the reaction Ru(cod)(CO)3* → Ru(cod)(CO)2* + CO* on Ru(0001) precovered with 7.5 CO per nm² (1.59 nm² cell, cod: 1,5-cyclooctadiene) was studied in r²SCAN+rVV10//rev-vdW-DF2 (remark: the same calculation in rev-vdW-DF2 missed its lab check on clean surfaces' barriers), where its apparent activation barrier, referenced to the gas-phase reactant equals -4.13 eV.

the surface reaction MoBr₄_ads → MoBr₃_ads + Br_ads on Mo(110) with 3.6 × 10¹⁴ cm⁻² of preadsorbed C₂H₅ (surface cell area 1.12 nm²) was studied in RPBE//rev-vdW-DF2 (remark: the saddle has no imaginary mode on a rigid slab; an earlier saddle may be higher; further bonds break past the saddle), where its apparent activation barrier, referenced to the gas-phase reactant equals -1.92 eV.